Within r2SCAN+rVV10, an unsupported c-HfO2(111) film (P-43m, 5 cation layers) (44 Å² surface cell, 2 O swapped for NH on each of the top and bottom faces) (remark: not checked against measurements; the film left that phase as it relaxed, and what it became depends on the search; sensitive to the arrangement of H) is found to have a mean cation–anion bond length in cation layer 1 (numbered from the higher-vacuum-level side) of 2.125 angstrom, a mean cation–anion bond length in cation layer 2 (numbered from the higher-vacuum-level side) of 2.123 angstrom, a mean cation–anion bond length in cation layer 3 (numbered from the higher-vacuum-level side) of 2.119 angstrom, a mean cation–anion bond length in cation layer 4 (numbered from the higher-vacuum-level side) of 2.118 angstrom and a mean cation–anion bond length in cation layer 5 (numbered from the higher-vacuum-level side) of 2.133 angstrom.
Within r2SCAN+rVV10, a free-standing Hf0.5Zr0.5O2 slab (parent phase: monoclinic P21/c, orientation: (110), cation layers: 10) (Hf and Zr ordered on alternating planes, unpassivated) (remark: not checked against measurements) is found to have a mean cation–anion bond length in cation layer 1 (numbered from the higher-vacuum-level side) of 2.070 angstrom, a mean cation–anion bond length in cation layer 2 (numbered from the higher-vacuum-level side) of 2.129 angstrom, a mean cation–anion bond length in cation layer 3 (numbered from the higher-vacuum-level side) of 2.125 angstrom, a mean cation–anion bond length in cation layer 4 (numbered from the higher-vacuum-level side) of 2.132 angstrom, a mean cation–anion bond length in cation layer 5 (numbered from the higher-vacuum-level side) of 2.133 angstrom and a mean cation–anion bond length in cation layer 6 (numbered from the higher-vacuum-level side) of 2.132 angstrom.